With HSE, we obtain for the chlorine-fluorine pair (Cl(O)–F(O)) in monoclinic zirconium oxide [P2_1/c, #14] (defect charge +1, S = 1/2, O positions (3 × Zr, d_avg = 2.09 Å) and (3 × Zr, d_avg = 2.09 Å), ~C1 point symmetry) a total spin population on the Cl atoms of 0.02 electrons, a total spin population on the F atoms of 0.04 electrons, a total spin population on the O atoms of 0.24 electrons and a total spin population on the Zr atoms of 0.70 electrons.